Simulation summary

At the HSE06+D3(BJ) level, ZnCdAl2Br8 in P1 shows an energy of formation of -1.23 eV per atom.

At the DFT (r2SCAN) level, ordered Ca2NBr0.5I0.5 in R-3m shows an energy of formation of -1.56 eV per atom.

At the PET-OMAD-S (machine-learned potential) level, In2AlAs3 (indium aluminum arsenide) in P3m1 shows an energy of formation of -0.25 eV per atom.

At the DFT-LDA level, KVBrCl5 in Imm2 shows an energy of formation of -1.46 eV per atom.